formula; case; functional; remark; shortest K–O bond length, q = 0 [angstrom]
alpha-quartz germanium(IV) oxide; potassium interstitial (K_i); r2SCAN; this charge state isn't settled; 2.40